C11H11Cl2N3O3 (P-1) by r2SCAN+rVV10 -> distance to the next valence band 0.04 eV